First-principles data

r2SCAN meta-GGA run on PtIr5V2 [Amm2, #38] finished: intensity reflection coefficient at 450 nm = 70 %, intensity reflection coefficient at 550 nm = 66 %, intensity reflection coefficient at 633 nm = 65 %, intensity reflection coefficient at 650 nm = 64 %
r2SCAN meta-GGA run on MgHf3Pd12 [P4/mmm] finished: intensity reflection coefficient at 450 nm = 64 %, intensity reflection coefficient at 550 nm = 60 %, intensity reflection coefficient at 633 nm = 56 %, intensity reflection coefficient at 650 nm = 55 %